Simulation summary

RbNaCdSnCl6 in R3 by PBEsol (remark: without LO-TO splitting) -> ω_max(Γ) 254 1/cm
Pb₂AlNbO₆ in Fm3̄m, #225 by r2SCAN (remark: without LO-TO splitting) -> ω_max(Γ) 814 1/cm
TaNiAs in P6₃/mmc, #194 by r2SCAN (remark: without LO-TO splitting) -> ω_max(Γ) 358 1/cm
LuCoH₆ in R3̄m, #166 by SevenNet-l3i5 (machine-learned potential) (remark: without LO-TO splitting) -> ω_max(Γ) 2051 1/cm